Computed values

With HSE06+D3, we obtain for Ge$_{2}$S$_{3}$H$_{2}$ in R$\bar{3}$ a volume of 21.8 Å³/atom.
With DD-r2SCANH, we obtain for CH$_{4}$N$_{2}$Se in Pmc2$_{1}$ (P = 3 GPa) a calculated band gap of 4.85 eV.
With MACE-MPA-0 (machine-learned potential), we obtain for Al$_{4}$Rh$_{3}$Pt in Im$\bar{3}$m (remark: doubtful: the cell is unstable against strain in DFT) a shear modulus (Hill average) of 67.66 GPa, a Young's modulus (Hill average) of 181.9 GPa, an elastic constant C11 of 244.8 GPa, an elastic constant C12 of 170.0 GPa, an elastic constant C44 of 100.5 GPa and a Poisson's ratio (Hill average) of 0.344.
Calculations on Li5HF4 in R-3m with LDA yield a lowest optical phonon at the zone centre (negative if imaginary) of 123.4 cm⁻¹.
With rev-vdW-DF2, we obtain for C5As4 in R3c a volume of 20.6 Å³/atom.
Calculations on MnCrV$_{4}$ in P4/mmm with PBEsol yield a volume of 12.2 Å³/atom.
With HSE06, we obtain for Os$_{2}$FeZrB$_{2}$ in Cmmm (collinear up-up-down state) a magnetic moment of 0.15 μB/atom.
With MACE-MPA-0 (machine-learned potential), we obtain for Au$_{7}$Fe in Fm$\bar{3}$m a volume of 17.6 Å³/atom.